LAK on r2SCAN geometries run on In-Ga-Zn oxide (amorphous, 1:1:2 metal atomic ratio), O atom (bonded to 1 In and 3 Zn; 3.11 Å from the defect) at interstitial H (charge +1; as a hydroxyl; nearest metals Zn at 2.3 Å, In at 2.5 Å, Zn at 2.6 Å, In at 2.7 Å and Zn at 3.2 Å) (remark: such values missed their lab check; a learned potential made the glass) finished: C_Q(¹⁷O) = -1.38 MHz
r2SCAN on r2SCAN+rVV10 geometries run on bare Rh(111), Ta atom (bonded to 5 N, and to 2 Rh of the surface) of intact adsorbed Ta(NMe2)5, coverage 1.01 per nm² (remark: at best metastable, as a reacted form is lower) finished: initial-state Bader charge of Ta (no core hole) = 2.35 e, Bader charge of Ta with the core hole (hole charge included) = 1.90 e, screening electrons gained by the adsorbate with the core hole (Bader count, which overstates charge transfer) = 1.09
r2SCAN run on TaN in P-6m2, WC-type structure, in uniaxial strain normal to (10-10), lateral lattice held finished: frequency of the softest non-translational phonon mode in a small supercell under 18% tensile strain (negative values denote imaginary modes) = 1.21 THz
r2SCAN run on In-Ga-Zn oxide (amorphous, 4:2:3 metal atomic ratio), H atom (neighbours In at 1.89 Å (which has 5 O), In at 1.93 Å (4 O); nearest O at 2.46 and 2.58 Å) at an O vacancy holding two H (charge 0; as two H on metals; the missing O was bonded to 3 In; nearest metals In at 1.9 Å, In at 2.2 Å, In at 2.3 Å, Zn at 2.9 Å and Zn at 3.2 Å) (remark: such values missed their lab check, which had only other elements; a learned potential made the glass) finished: ²H quadrupole coupling C_Q (eQV_zz/h) = 0.068 MHz, quadrupolar asymmetry parameter ηQ = 0.04
r2SCAN-D4//ωB97X-D3(BJ) run on the gas-phase dissociative ionization e⁻ + ZnH(NH2) → Zn(NH2) + H⁺ + 2 e⁻ (remark: not checked against measurements) finished: 0 K thermochemical threshold energy = 17.00 eV
HSE06 run on nitrogen incorporated in place of oxygen in an amorphous oxide of In, Ga and Zn in the atomic ratio 2:2:1, EF at CBM, vs. ½N2 and ½O2, original O-site coordination: 1 Ga (1.86 Å) + 2 In (2.09, 2.23 Å) (remark: a learned potential made the glass; not checked against measurements, and a related check on crystals missed; a single hole may be bound too weakly; one site in one model) finished: charged-state formation energy (q = 0) = 4.49 eV
r2SCAN on HSE06 geometries run on monoclinic HfO2 in P21/c, Sn on Hf's site next to a vacancy of O, charge +1, spin 1/2, on the O site with 3 Hf at a mean 2.08 Å, about C1 symmetry, nucleus: O with 4 Hf at 2.10 to 2.34 Å, 4.15 Å from the atom with the most spin (remark: this charge is never the stable one; in a test radical the isotropic part was over 25% off the all-electron value) finished: ¹⁷O isotropic hyperfine coupling constant = -9.30 MHz, anisotropic ¹⁷O hyperfine coupling constant b (A∥ = a + 2b) = -2.60 MHz
r2SCAN run on wurtzite Al0.67Sc0.33N with 16.7% Ga on the cation sublattice, (0001) film, +2% epitaxial strain, one Al24Sc16Ga8N48 SQS supercell, single-domain state (remark: the same calculation in r2SCAN+rVV10 missed its lab check) finished: d33,f along the film normal = 16.70 pm/V
ωB97M-V//ωB97X-D3(BJ) run on gas-phase dissociation SnMe3(Me-amd) → SnMe3 + Me-amd, Me-amd: N,N'-dimethylacetamidinato (remark: not checked against measurements) finished: bond dissociation energy at 0 K = 3.14 eV
r2SCAN+rVV10 run on F-terminated α-cristobalite SiO2(101) (4.9 F/nm²), C atom (bonded to H, N and C; one of 2 alike) of intact adsorbed pyridine, at a coverage of 0.61/nm² finished: d_C-H = 1.08 angstrom, d_C-N = 1.34 angstrom, C–C bond length = 1.38 angstrom, z coordinate relative to the highest non-hydrogen atom of the slab without adsorbate = 1.1 angstrom
r2SCAN run on amorphous phase of InGaZnO4 (3 K/ps quench), O atom (bonded to 3 In and 1 Ga at 1.91 to 2.23 Å), no defects, quench #2 (remark: such values missed their lab check; a learned potential made the glass) finished: C_Q(¹⁷O) = -2.40 MHz, quadrupolar asymmetry parameter ηQ = 0.52
ωB97X-D3(BJ) run on gaseous Si(GeH3)F3, name: trifluoro(germyl)silane finished: Hirshfeld charge on Si = 0.49 e, Hirshfeld charge on the germyl ligand = 0.08 e, Hirshfeld charge on each F atom = -0.19 e
r2SCAN run on cubic W in No. 229, Li diffusion via vacancies, W-site substitutional–vacancy pair, vacancy also on the W site finished: Bader charge of Li in the lowest-energy configuration = 0.83 e, magnetic moment of Li in the lowest-energy state = 0.0 Bohr magnetons, defect-induced volume change upon relaxation, lowest-energy state = -7.2 Å^3, shortest Li-W distance in the lowest-energy state = 2.73 angstrom
RPBE//r2SCAN+rVV10 run on ScF3(100) surface at its five-coordinated site, reaction Sc(OCH3)2* + F* → Sc vacancy + ScF(OCH3)2(g) at a top Sc atom (originally bonded to 5 F), 1.62 nm² surface cell (remark: not checked against measurements; the vacancy's form may be peculiar to r2SCAN+rVV10) finished: ΔE_des of the etch product = 4.14 eV
ωB97M-V//ωB97X-D3(BJ) run on H atom elimination from SiH(NH2) upon gas-phase electron capture to leave the Si(NH2)⁻ anion (remark: not checked against measurements; a ground state's spin is unsure) finished: 0 K thermochemical threshold energy = 3.32 eV
r2SCAN with semicore states run on amorphous In-Ga-Zn oxide (In:Ga:Zn = 2:1:1), O atom (bonded to 1 In, 1 Ga and 2 Zn at 1.83 to 2.22 Å), defect-free, quenched sample 7 (remark: such values missed their lab check; a learned potential made the glass) finished: C_Q(¹⁷O) = 2.06 MHz
scalar-relativistic r2SCAN run on isolated neutral Mn–Zr diatomic system, lowest electronic state found, unrestricted calculation finished: spin-squared expectation value ⟨S²⟩ at 0.6 Å = 0.76, spin-squared expectation value ⟨S²⟩ at 0.7 Å = 0.76, spin-squared expectation value ⟨S²⟩ at 0.8 Å = 0.76, spin-squared expectation value ⟨S²⟩ at 0.9 Å = 0.75, spin-squared expectation value ⟨S²⟩ at 1 Å = 0.75, spin-squared expectation value ⟨S²⟩ at 1.1 Å = 0.75
harmonic transition-state theory on optB88-vdW//rev-vdW-DF2 run on cyclo[C(CH2CH3)(O)CCCHCHCH]* → CH3CH2C(O)CCCHCHCH* on Mo(321) (remark: the same calculation in rev-vdW-DF2 missed its lab check on barriers) finished: log10 of the rate constant of the forward reaction in s⁻¹ at 200 °C = 9.1, log10 of the rate constant of the forward reaction in s⁻¹ at 300 °C = 9.8, log10 of the rate constant of the forward reaction in s⁻¹ at 400 °C = 10.3, base-10 logarithm of the reverse reaction rate constant in s⁻¹ at 300 °C = 6.4
HSE06 run on wurtzite ZnO co-doped with Li (4.17% of cation sites) and Y (4.17% of cation sites), single-domain, fully relaxed Zn44Li2Y2O48 supercell, one special quasi-random structure (remark: not checked against measurements) finished: elastic stiffness C11 = 197 GPa, elastic stiffness C12 = 112 GPa, elastic stiffness C13 = 100 GPa, elastic stiffness C33 = 187 GPa, elastic stiffness C44 = 41 GPa
LDA run on wurtzite AlN with La on 8.33% of the cation sites, stress-free, one quasi-random Al44La4N48 cell, uniform polarization reversal through the layered hexagonal structure (remark: the same calculation in r2SCAN+rVV10 missed its lab check; real films switch at far lower fields) finished: intrinsic coercive field from the maximum slope of the switching path, forward = 28.5 MV/cm, intrinsic Ec from the steepest slope of the path (backward) = 28.0 MV/cm
HSE06 run on c-Si, substitutional Pt next to an interstitial F atom, charge 0, spin 1/2, about Cs symmetry, nucleus: Si with 4 Si at 2.33 to 2.36 Å, 3.86 Å from the atom with the most spin, mean of 2 alike (remark: sensitive to the k-mesh; the isotropic part lacks core polarization) finished: isotropic part of the ²⁹Si hyperfine tensor = -21.7 MHz, axial spin-dipolar term b of the ²⁹Si A-tensor (A∥ = a_iso + 2b) = -3.12 MHz
HSE06 run on α-Ga2O3 in No. 167, Ni on the Ga site finished: nearest-neighbour distance dNN of Ni (neighbour: O), charge +3 = 1.80 angstrom, Ni dopant offset from the lattice site at q = +3 = 0.30 angstrom, nearest-neighbour distance dNN of Ni (neighbour: O), charge +2 = 1.84 angstrom, Ni dopant offset from the lattice site at q = +2 = 0.23 angstrom, nearest-neighbour distance dNN of Ni (neighbour: O), charge +1 = 1.89 angstrom, Ni dopant offset from the lattice site at q = +1 = 0.17 angstrom
RPBE run on lone Ru adatom on an Cr-doped Ru(0001) surface (1/4 of top-layer sites substituted) (remark: not checked against measurements; functionals disagree on its spin; the added element's arrangement is assumed) finished: minimum activation energy for surface diffusion by hopping = 0.597 eV
r2SCAN + transition-state theory with r2SCAN vibrations run on hexagonal Al3Y in No. 194, substitutional Al on the Y sublattice paired with a single Y vacancy (remark: this method missed its lab check on diffusion in compounds) finished: log₁₀(Dd / cm² s⁻¹) of the defect itself at 300 °C, perpendicular to the c axis = -28.8
ωB97M(2)//PBE0-D3(BJ) run on gas-phase reaction Zn(mmp)2 → Zn(mmp) + mmp, mmp: 1-methoxy-2-methyl-2-propoxo (remark: not checked against measurements) finished: bond-breaking enthalpy at 298 K = 408.9 kJ/mol
HSE06 run on wurtzite AlN in P63mc, As on Al's site, charge -1, spin 1/2, about Cs symmetry, nucleus: Al with 4 N at 1.87 to 1.88 Å, 3.2 Å from the atom with the most spin, mean of 2 alike (remark: this charge is never the stable one; the isotropic part lacks core polarization) finished: aluminum-27 A-tensor principal value closest to zero = 4.56 MHz, intermediate-magnitude principal component of A(²⁷Al) = 4.80 MHz, ²⁷Al principal hyperfine constant Aii (largest in magnitude) = 6.44 MHz
scalar-relativistic r2SCAN run on isolated neutral Ne–Co diatomic system, lowest of the calculated electronic states finished: energy of the highest occupied orbital at an internuclear distance of 1.6 Å = -4.21 eV, energy of the highest occupied orbital at an internuclear distance of 1.8 Å = -4.31 eV, energy of the highest occupied orbital at an internuclear distance of 2 Å = -4.20 eV, energy of the highest occupied orbital at an internuclear distance of 2.2 Å = -4.15 eV, energy of the highest occupied orbital at an internuclear distance of 2.4 Å = -4.14 eV, energy of the highest occupied orbital at an internuclear distance of 2.6 Å = -4.15 eV
optB88-vdW//rev-vdW-DF2 run on Al(N(CH3)2)(C2H5)/Al3Sc(111) (Al/Sc-terminated) (remark: the same calculation in rev-vdW-DF2 missed its lab check) finished: formation energy relative to Al(s), CH4(g), NH3(g) and H2(g) = 1.26 eV
harmonic transition-state theory on optB88-vdW//rev-vdW-DF2 run on decomposition of surface-bound HCO to surface-bound CO and hydrogen adatom on Ir(111) (remark: the same calculation in rev-vdW-DF2 missed its lab check on barriers) finished: log10 of the rate constant of the forward reaction in s⁻¹ at 200 °C = 8.9, log10 of the rate constant of the forward reaction in s⁻¹ at 300 °C = 9.7, log10 of the rate constant of the forward reaction in s⁻¹ at 400 °C = 10.3, lg(k_rev/s⁻¹) at 300 °C, site-normalised, unit coverages = -1.4
ωB97X-D3(BJ) run on gaseous ReCl3⁻, sextet, anion of: rhenium trichloride (remark: a ground state's spin is unsure; the ion may have a lower form) finished: harmonic frequency 1 of 6 (lowest to highest) = 70 cm⁻¹, harmonic frequency 2 of 6 (lowest to highest) = 71 cm⁻¹, harmonic frequency 3 of 6 (lowest to highest) = 86 cm⁻¹, harmonic frequency 4 of 6 (lowest to highest) = 261 cm⁻¹, harmonic frequency 5 of 6 (lowest to highest) = 318 cm⁻¹, harmonic frequency 6 of 6 (lowest to highest) = 330 cm⁻¹
ωB97M-V/SMD//B3LYP-D4 run on the second transition state in the aqueous cleavage of the Si-O bond of Si(OH)3-OSi(OH)3 (a cluster model of SiO2) by water, 3 further explicit waters, in pure water, associative path; at this point: Si-O breaks and H transfer finished: Si-O Wiberg bond order (bond to the leaving group) = 0.41, IAO atomic charge at the Si centre = 1.87 e, IAO charge on the leaving O = -0.95 e
r2SCAN run on non-crystalline In-Zn oxide of metal composition In:Zn = 2:1, In atom (neighbours O at 2.06, 2.11, 2.12, 2.15 and 2.20 Å; nearest metal In at 3.13 Å; 2.78 Å from the defect) at interstitial H (charge 0; as H on metal; nearest metals Zn at 1.7 Å, Zn at 2.4 Å, In at 2.8 Å, In at 3.1 Å and Zn at 3.2 Å) (remark: a learned potential made the glass; the structure isn't a minimum in HSE06; this form is never the stable one in HSE06) finished: s-projected atomic spin population (PAW sphere) = -0.002 electrons, α minus β p-electron population in the atom's PAW sphere = -0.002 electrons, spin-up minus spin-down d occupation in the atom's PAW sphere = 0.000 electrons